Computed values

With PBEsol, we obtain for Ga3SbAs2 [P3m1] a heat of formation of -0.22 eV atom⁻¹.
With BLYP, we obtain for CuBiNF [P3m1] a heat of formation of -0.26 eV atom⁻¹.
Calculations on Zr5SiSn3 [P63/mcm] with PBEsol yield a heat of formation of -0.81 eV atom⁻¹.
With PBE, we obtain for Pb3Zr2TiO9 [Pm] (remark: doubtful: it includes the strain energy of another functional's geometry) a heat of formation of -2.40 eV atom⁻¹.
With PBE+D3(BJ), we obtain for KIF2 [R-3m] a heat of formation of -1.92 eV atom⁻¹.
Calculations on LiCuF2 [P4/mmm] with PBE yield a heat of formation of -1.80 eV atom⁻¹.
Calculations on ScAlN2 [Imma] with LDA (remark: doubtful: it includes the strain energy of another functional's geometry) yield a heat of formation of -1.91 eV atom⁻¹.
With PBE, we obtain for Sn2SeTe [R-3m] a heat of formation of -0.39 eV atom⁻¹.
Calculations on Co4NiSi10 [Immm] with MACE-MPA-0 (machine-learned potential) yield a heat of formation of -0.48 eV atom⁻¹.
Calculations on VPtS2Se2 [Pm] with PBE+D3(BJ) yield a heat of formation of -0.55 eV atom⁻¹.
With PBEsol, we obtain for Pb3CdSn2Te6 [Cmmm] a heat of formation of -0.31 eV atom⁻¹.
With RPBE, we obtain for B2 NbRu [Pm-3m] a heat of formation of -0.18 eV atom⁻¹.
With PET-OMat-S+D3(BJ) (machine-learned potential), we obtain for HfSiC2 [P63mc] a heat of formation of -0.03 eV atom⁻¹.
With r²SCAN, we obtain for Ca3Zn2CdS3Se3 [P31m] a heat of formation of -1.45 eV atom⁻¹.
Calculations on Li2HfMoO6 [R3] with PBEsol yield a heat of formation of -2.59 eV atom⁻¹.
Calculations on Sc2AlN3 [C2/m] with PET-OMAD-S (machine-learned potential) yield a heat of formation of -1.78 eV atom⁻¹.
With PBE+D3, we obtain for LiTl3Ga3Bi [P4mm] (remark: doubtful: it includes the strain energy of another functional's geometry) a heat of formation of -0.07 eV atom⁻¹.
With PBE, we obtain for cubic perovskite BaZrO3 (initial space group Amm2) (remark: doubtful: it includes the strain energy of another functional's geometry) a heat of formation of -3.28 eV atom⁻¹. When it is measured, the formation enthalpy is -1779.5 kJ/mol (298 K).
Calculations on RuWCN [P63mc] with PBEsol yield a heat of formation of 0.18 eV atom⁻¹.
With LDA, we obtain for GeSi4C5 [I-4m2] (remark: doubtful: it includes the strain energy of another functional's geometry) a heat of formation of -0.12 eV atom⁻¹.
Calculations on CaCuO2 [P4/mmm] with AM05 yield a heat of formation of -1.89 eV atom⁻¹.
With LAK, we obtain for PdPt3GeSi3 [Pm] (remark: doubtful: it includes the strain energy of another functional's geometry) a heat of formation of -0.50 eV atom⁻¹.
With LDA, we obtain for LaScO3 [P3m1] a heat of formation of -3.73 eV atom⁻¹.
With MACE-MPA-0 (machine-learned potential), we obtain for Ba3ZrHf2O9 [P4/mmm] a heat of formation of -3.48 eV atom⁻¹.
With rSCAN, we obtain for La2ScAlO6 [P-6m2] (remark: doubtful: it includes the strain energy of another functional's geometry) a heat of formation of -3.60 eV atom⁻¹.
With PBEsol, we obtain for GeSc2SeTe3 [Imm2] (remark: doubtful: it includes the strain energy of another functional's geometry) a heat of formation of -0.88 eV atom⁻¹.
Calculations on Na2LiSbO4 [P-6m2] with revPBE yield a heat of formation of -1.17 eV atom⁻¹.
Calculations on A15 Mo3Pt [Pm-3n] with LDA yield a heat of formation of -0.14 eV atom⁻¹.
With r²SCAN, we obtain for CrMnSi2 [Pmn2_1] (remark: doubtful: it includes the strain energy of another functional's geometry) a heat of formation of -0.07 eV atom⁻¹.
With PBE, we obtain for rhombohedral LaAlO3 [R-3c] a heat of formation of -3.28 eV atom⁻¹. When it is measured, the formation enthalpy is -1801.6 kJ/mol (perovskite, 298 K).
With PBEsol, we obtain for MoSnS2Se2 [P3m1] (remark: doubtful: it includes the strain energy of another functional's geometry) a heat of formation of -0.38 eV atom⁻¹.
With RPBE, we obtain for CoCd2 [Fddd] a heat of formation of 0.19 eV atom⁻¹.